First-principles data

At the MACE-MPA-0 (machine-learned potential) level, a substitutional gallium impurity at the tin site (next to 7 La and 2 Sn) in La3Sn4 [P2_1/m] (site fraction 1/16) shows a substitution energy E_sub of 0.3 eV.